First-principles data

solid Os(C14H20Si2) (C14H20Si2 has SMILES C[Si](C)(c1ccc[cH-]1)[Si](C)(C)[c-]1cccc1), crystal of discrete molecules packed in P21/c, 4 f.u. in the primitive cell by rev-vdW-DF2 => average Os-C bond distance 2.198 angstrom, shortest intermolecular d(C···H) 2.56 angstrom, min. intermol. H-H dist. 2.20 angstrom, min. intermol. C-C dist. 3.61 angstrom, shortest intermolecular d(Os···C) 4.04 angstrom